Computed values

According to r2SCAN, Pd2Al3 [I4/mmm] has a wavelength (dip in reflectance) of 730 nm and a reflectance (dip in reflectance) of 47 %. At the r2SCAN+rVV10 level, La2GeBr2 [R-3m] shows an electron mass (in the ab plane) of 0.33 m_e and an electron mass (along c) of 7.5 m_e.